Computed values

compound	symmetry	method	result
C17H8Br2F4O2	P-1	r2SCAN+rVV10	calculated VBM–CBM gap 1.64 eV
ordered GeSe0.5S0.5	R3m	r2SCAN+rVV10	mean Ge Bader volume 22.2 Å³; mean Se Bader volume 28.4 Å³; mean S Bader volume 27.0 Å³